First-principles data

PET-MAD-S 1.6 (machine-learned potential) predicts that Mo2WN3 (P-3m1) ((0001) in-plane biaxial strain of +1.6%, no out-of-plane cell relaxation) has a total energy per atom referenced to zero strain of 10.54 meV/atom and a mean in-plane stress σ∥ (positive = tensile) of 10.32 GPa.
r2SCAN predicts that ordered Cd0.5Zn0.5Te (R3m) ((0001) in-plane biaxial strain of -2.25%, no out-of-plane cell relaxation) (remark: doubtful: it includes the strain energy of another functional's geometry) has a total energy per atom referenced to zero strain of 39.97 meV/atom.
PET-OMat-S+D3(BJ) (machine-learned potential) predicts that MoW3Se4Te4 (Pmm2) (+1.5% (010) biaxial strain) has a total energy per atom referenced to zero strain of 5.233 meV/atom and a mean in-plane stress σ∥ (positive = tensile) of 2.453 GPa.
rigid-ion Morse (force field) gives TiSi2O6 (C222) (-3% biaxial strain in the (001) plane, other dimensions held) a total energy per atom referenced to zero strain of 22.14 meV/atom and a mean in-plane stress σ∥ (positive = tensile) of -7.984 GPa.
PBE gives ordered CsCl0.25Br0.75 (Cmmm) ((001) in-plane biaxial strain of -1.5%, no out-of-plane cell relaxation) a total energy per atom referenced to zero strain of 2.063 meV/atom and a mean in-plane stress σ∥ (positive = tensile) of -0.535 GPa.
PET-MAD-S 1.6 (machine-learned potential) predicts that AgY2KO4 (C2/m) (-2.4% (010) biaxial strain) has a total energy per atom referenced to zero strain of 10.39 meV/atom and a mean in-plane stress σ∥ (positive = tensile) of -4.652 GPa.
PET-OMat-S (machine-learned potential) predicts that Zr2VRu3Si3 (Amm2) (-3% uniaxial strain along [100]) has a total energy per atom referenced to zero strain of 7.020 meV/atom and a uniaxial stress (tension positive) of -4.630 GPa.
GFN1-xTB (tight binding) gives VTi2CrC4 (C2/m) (+1.6% (100) biaxial strain) a total energy per atom referenced to zero strain of 6.789 meV/atom and a mean in-plane stress σ∥ (positive = tensile) of 6.187 GPa.
SevenNet-0+D3(BJ) (machine-learned potential) gives Ga4P2AsSb (Pmm2) (+1% (100) biaxial strain) a total energy per atom referenced to zero strain of 1.547 meV/atom and a mean in-plane stress σ∥ (positive = tensile) of 1.111 GPa.
HSE06 gives TiZrBa2O6 (P4/mmm) (-2.4% (001) biaxial strain) (remark: doubtful: it includes the strain energy of another functional's geometry) a total energy per atom referenced to zero strain of 24.96 meV/atom.
r2SCAN gives Sn4SSe2Te (Pmmm) (under +4.5% shear between [001] and [010]) a total energy per atom referenced to zero strain of 1.752 meV/atom and a tangential stress of 0.497 GPa.
MACE-MPA-0 (machine-learned potential) gives AlIn2N3 (P-3m1) (uniaxial strain ∥ [11-20]: -2.4%) a total energy per atom referenced to zero strain of 5.348 meV/atom and a uniaxial stress (tension positive) of -6.350 GPa.
PBEsol predicts that scandium niobate (Pmn2_1) (-3% uniaxial deformation along [001], cell otherwise fixed) has a total energy per atom referenced to zero strain of 9.459 meV/atom and a uniaxial stress (tension positive) of -8.753 GPa.
PET-OMat-S (machine-learned potential) gives delafossite CoPdO2 (R-3m) (uniaxial strain ∥ [11-20]: -1%) a total energy per atom referenced to zero strain of 0.816 meV/atom and a uniaxial stress (tension positive) of -2.396 GPa.
PBEsol predicts that ordered In0.25Ga0.75As (Amm2) ((001) in-plane biaxial strain of +4.5%, no out-of-plane cell relaxation) has a total energy per atom referenced to zero strain of 38.64 meV/atom and a mean in-plane stress σ∥ (positive = tensile) of 5.284 GPa.
PET-OMat-S (machine-learned potential) predicts that KPd2O3 (R-3m) (+0.5% biaxial strain in the (0001) plane) has a total energy per atom referenced to zero strain of 0.413 meV/atom and a mean in-plane stress σ∥ (positive = tensile) of 0.757 GPa.